DFT results

When a neutral Zr antisite on the Ca site (Zr_Ca) in calcium yttrium zirconium phosphide (CaY₂ZrP₄) (P2/m) (32-atom simulation cell, with respect to the elemental phases) is calculated with LDA (remark: doubtful: it includes the strain energy of another functional's geometry), the formation energy is -0.79 eV.